HfTiV2Ge2 (space group Cmmm) was studied in r2SCAN, where its mean atomic volume equals 15.7 Å3/atom.